Simulation summary

LaCu in R-3m, on the lattice of SrCu by vdW-DF2 → electronic DOS in a window of about ±0.2 eV centered on the Fermi energy 1.404 states/eV per atom
Ti2Ge in I4/mcm by PBEsol → 300 K lattice-scattering resistivity in the basal plane 37.11 micro-ohm cm, phonon-limited resistivity along the c axis at 300 K 17.36 micro-ohm cm, λ_ep 0.271, conduction-electron mean free path at 300 K 6.982 nm
Cs2MgPbSe4 in I-42m by r2SCAN → frequency of the lowest Γ-point optical mode (negative values denote imaginary frequencies) 45.47 cm^-1
BaScGeF in P4/nmm, +2% biaxial strain in the (110) plane by r2SCAN+D3(BJ) (remark: without LO-TO splitting) → highest Γ-point phonon frequency 260 cm^-1